DFT results

[B3LYP-D4/C-PCM] the second transition state in the aqueous cleavage of the Si-Si bond of Si(GeH3)2(OH)-SiH3 (a cluster model of SiGe) by HF, 3 further explicit waters, etchant at 1 mol/L, associative path; at this point: Si-Si breaks and 2 H transfers: Si-Si bond distance (bond to the leaving group) = 3.523 Å, magnitude of the imaginary frequency ν‡ = 65 cm⁻¹
[B3LYP-D4/C-PCM] first intermediate in the aqueous oxidation of the Si-Si bond of SiH2(OH)-Si(GeH3)3 (a cluster model of SiGe) by H2O2, 3 further explicit waters, etchant at 1 mol/L, multistep oxidation; at this point: adduct: Si-Si bond distance (bond to the leaving group) = 2.380 Å
[B3LYP-D4/C-PCM] the transition state in the aqueous oxidation of the Si-Si bond of Si(SiH3)2(OH)-SiH3 (a cluster model of silicon) by H2O2 with HF, 3 further explicit waters, etchant at 1 mol/L, its parts already together, one-step oxidation; at this point: 2 Si-O bonds form, Si-Si breaks, O-O breaks and 3 H transfers: Si-Si bond distance (bond to the leaving group) = 2.485 Å, magnitude of the imaginary frequency ν‡ = 400 cm⁻¹, incipient Si–O bond length = 1.785 Å, entering group–reaction centre–leaving group angle = 74 degrees
[B3LYP-D4/C-PCM] first intermediate in the aqueous cleavage of the Si-Si bond of Si(OH)3-SiH3 (a cluster model of silicon) by water (helped by F⁻), 3 further explicit waters, etchant at 1 mol/L, associative path; at this point: adduct: Si-Si bond distance (bond to the leaving group) = 2.355 Å
[B3LYP-D4/C-PCM] second transition state in the aqueous cleavage of the Si-Si bond of Si(OH)3-SiH3 (a cluster model of silicon) by HF, 4 further explicit waters, etchant at 1 mol/L, associative path; at this point: Si-Si breaks: Si-Si bond distance (bond to the leaving group) = 3.265 Å, magnitude of the imaginary frequency ν‡ = 98 cm⁻¹
[B3LYP-D4/C-PCM] first transition state in the aqueous cleavage of the Si-Si bond of Si(OH)3-SiH3 (a cluster model of silicon) by water (helped by H3PO4), 3 further explicit waters, etchant at 1 mol/L, associative path; at this point: Si-O forms: Si-Si bond distance (bond to the leaving group) = 2.391 Å, magnitude of the imaginary frequency ν‡ = 123 cm⁻¹, incipient Si–O bond length = 2.225 Å, entering group–reaction centre–leaving group angle = 178 degrees
[B3LYP-D4/C-PCM] Si(OH)F2-SiH3 dissolved in water, dash indicates the target bond, before onset of attack: Si-Si bond distance (bond to the leaving group) = 2.332 Å
[B3LYP-D4/C-PCM] second transition state in the aqueous cleavage of the Si-Si bond of SiH2(OH)-Si(SiH3)(GeH3)2 (a cluster model of SiGe) by F⁻, 3 further explicit waters, etchant at 1 mol/L, associative path; at this point: Si-Si breaks: Si-Si bond distance (bond to the leaving group) = 2.705 Å, magnitude of the imaginary frequency ν‡ = 91 cm⁻¹
[B3LYP-D4/C-PCM] the first transition state in the aqueous cleavage of the Si-Si bond of Si(OSiH3)(SiH3)(OH)-SiH3 (a cluster model of silicon with oxygen) by F⁻, 3 further explicit waters, etchant at 1 mol/L, associative path; at this point: Si-F forms: Si-Si bond distance (bond to the leaving group) = 2.350 Å, magnitude of the imaginary frequency ν‡ = 84 cm⁻¹, incipient Si–F bond length = 2.618 Å, entering group–reaction centre–leaving group angle = 76 degrees
[B3LYP-D4/C-PCM] second transition state in the aqueous oxidation of the Si-Si bond of Si(SiH3)2(OH)-SiH3 (a cluster model of silicon) by H2SO5, 3 further explicit waters, etchant at 1 mol/L, its parts already together, multistep oxidation; at this point: Si-O forms, Si-Si breaks, O-O breaks and H transfer: Si-Si bond distance (bond to the leaving group) = 2.406 Å, magnitude of the imaginary frequency ν‡ = 199 cm⁻¹
[B3LYP-D4/C-PCM] Si(SiH3)(CH3)(OH)-SiH3 dissolved in water, dash indicates the target bond, before onset of attack: Si-Si bond distance (bond to the leaving group) = 2.357 Å
[B3LYP-D4/C-PCM] second transition state in the aqueous cleavage of the Si-Si bond of Si(GeH3)(SiH3)(OH)-SiH3 (a cluster model of SiGe) by F⁻, 3 further explicit waters, etchant at 1 mol/L, associative path; at this point: Si-Si breaks: Si-Si bond distance (bond to the leaving group) = 3.518 Å, magnitude of the imaginary frequency ν‡ = 96 cm⁻¹